First-principles data

Compound	Symmetry	System	Theory	Remark	Result
O3RuV	P-1	(010) face, 16.9-Å-thick slab	r2SCAN	doubtful	surface energy γ 1.72 J/m^2
BiHfSbZr	P-3m1	(11-20) face, 6.2-Å-thick slab	r2SCAN	-	surface energy γ 1.16 J/m^2
Li2MgTiO4	I-4m2	neutral Li interstitial, 40-atom cell, from the pure elements	HSE06	doubtful: it includes the strain energy of another functional's geometry	formation enthalpy 0.64 eV
Sn3GeS4Se4	-	Cl substituting for S (site 3 of 4) in a sheet, 1 in 12	PBEsol	doubtful	vacuum work function 5.35 eV
NbAu2Ag	P4/mmm	(110) surface, 8.1 Å film	rMS-RPBEl	doubtful: it includes the strain energy of another functional's geometry	surface energy γ 1.46 J/m^2
Ti2In2N	R-3m	-	r2SCAN	-	a 3.131 Å; c-axis length 29.06 Å; mass density 6.853 g/cm³; average distance from each atom to its closest neighbor 2.395 Å; shortest interatomic distance 2.106 Å
Co3IrSi2	Pmc2_1	neutral Co-on-Ir antisite defect, supercell of 24 atoms	HSE06	-	DOS near EF (about ±0.4 eV) 0.215 states/eV per atom; spin polarization near the Fermi level 2.83 %; net spin magnetisation per cell 14.72 Bohr magnetons; largest on-site spin moment 1.766 Bohr magnetons
CuIn2Pd8	C2/m	-	PBEsol	-	DOS near EF (about ±0.4 eV) 0.665 states/eV per atom; Hill-averaged shear modulus GH 50.97 GPa; E_VRH 139.2 GPa; VRH Poisson's ratio 0.366; longitudinal wave speed cL in a polycrystal 4.594 km/s; transverse elastic wave velocity in the polycrystal 2.115 km/s
AuPd6Zn2	Fmmm	(001) face, 12.0-Å-thick slab	r2SCAN	-	DOS near EF (about ±0.2 eV) 0.547 states/eV per atom
MnRh6Al5	Cmmm	(010) surface, 6.3 Å film	LDA	doubtful	spin polarization near the Fermi level 2.57 %
Pt2Si	P31m	Zn substituting for Pt (4-fold site), 1 in 18	r2SCAN-L	doubtful: it includes the strain energy of another functional's geometry	substitutional energy 0.90 eV
Pb5SSe2Te2	I4mm	(010) face, 9.3-Å-thick slab	GAM	-	EA 3.52 eV